Simulation summary

scalar-relativistic r²SCAN run on single gas-phase pair of neutral Br and Pt atoms, lowest electronic state found, positive when Pt carries the partial positive charge finished: net electric dipole at a pair distance of 1.4 Å = 0.79 D, net electric dipole at a pair distance of 1.5 Å = 0.86 D, net electric dipole at a pair distance of 1.6 Å = 0.88 D, net electric dipole at a pair distance of 1.8 Å = 0.96 D, net electric dipole at a pair distance of 2 Å = 1.23 D, net electric dipole at a pair distance of 2.2 Å = 1.72 D
HSE06 on r²SCAN geometries run on Ga-Zn-O in the amorphous phase (Ga:Zn at. ratio 1:5), Zn atom (neighbours O at 1.97, 1.98, 2.01 and 2.02 Å; nearest metal Zn at 3.03 Å; 2.3 Å from the defect) at an O vacancy holding two H (charge +1; as two H on metals; the missing O was bonded to 2 Ga and 1 Zn; nearest metals Ga at 1.7 Å, Zn at 1.8 Å, Ga at 2.9 Å, Zn at 3.5 Å and Zn at 3.5 Å) (remark: a learned potential made the glass; the isotropic part lacks core polarization; this form is never the stable one in HSE06) finished: zinc-67 isotropic hyperfine constant = -15.8 MHz, principal value of A(⁶⁷Zn) with the smallest magnitude = -13.8 MHz, ⁶⁷Zn HFC tensor principal value of intermediate magnitude = -16.4 MHz, largest-magnitude principal component of the zinc-67 hyperfine interaction = -17.2 MHz
PBE0-D3(BJ)//ωB97X-D3(BJ) run on the gas-phase dissociative electron attachment e⁻ + TiS → Ti + S⁻ (remark: not checked against measurements; a ground state's spin is unsure) finished: thermodynamic threshold (T = 0 K) = 2.84 eV
HSE06 run on alpha-Al2O3 in R-3c, Ge on Al's site, in its lowest form at each charge (remark: not checked against measurements) finished: defect relaxation volume in charge state -1 at E_F = E_VBM = 12.4 Å3, ΔV_rel (q = -1, E_F = E_C) = 4.2 Å3, dE_f/dε_∥ ((001) biaxial strain, tension positive, charge state -1, E_F = E_VBM) = -474 meV/%, strain coefficient of the formation energy for uniaxial stress along [100], tension positive, charge state q = -1, E_F = VBM = -166 meV/%
r²SCAN+rVV10 run on fluorinated bixbyite In2O3(111), with 3.4 F per nm², reaction In* + F* + HCl(g) → InCl* + HF(g) at a top In atom (originally bonded to 3 O and 3 F), 1.78 nm² cell (remark: not checked against measurements) finished: reaction energy of the ligand's uptake = -0.39 eV
r²SCAN+rVV10 run on Si(110), with one H on each top Si atom, etch step (*Si)(*SiH)2SiH + CF2(g) → (*SiH)2SiH-CF2-*Si (CF2 inserting into the Si-Si back bond), 1.25 nm² cell (remark: this method missed its lab check on barriers) finished: energy barrier from the adsorbed reactants to the transition state = 1.34 eV, ΔE‡ measured from the separated reactants = 1.19 eV, E_a (reverse) = 2.49 eV, overall reaction barrier, taken as the greatest climb from any state to one after it = 1.34 eV
HSE06 on r²SCAN geometries run on amorphous InGaZnO4 quenched at 270 K/ps, In atom (bonded to 6 O; 3.99 Å from the defect) at an O vacancy holding one H (charge +1; as H on metal; the missing O was bonded to 1 In, 1 Ga and 2 Zn; nearest metals Zn at 1.6 Å, In at 2.2 Å, Zn at 2.6 Å, Ga at 3.1 Å and In at 3.4 Å) (remark: such values missed their lab check, which had only other elements; a learned potential made the glass; includes a lasting rearrangement of the glass) finished: ¹¹⁵In nuclear quadrupole coupling constant (C_Q) = 248 MHz
optB88-vdW//r²SCAN+rVV10 run on hydroxylated (-111) surface of monoclinic ZrO2, with 4.5 bridging OH groups per nm², reaction Ru(tmm)(CO)3 → Ru(tmm)(CO)2* + CO (Ru(tmm)(CO)3 = tricarbonyl(trimethylenemethane)ruthenium) at a full inhibitor layer of (dimethylamino)trimethylsilane (bound by SiMe3(NMe2) + H* → SiC3H9* + C2H7N; 3.0 per nm²), less one molecule per cell,, A = 1.33 nm² per cell (remark: not checked against measurements; an unconfirmed saddle) finished: transition-state energy referenced to the reactants at infinite separation = 0.86 eV, E_a from the adsorbed state = 1.85 eV, inhibitor-induced shift in transition-state energy (inhibited minus uninhibited surface, each at its best site) = 0.23 eV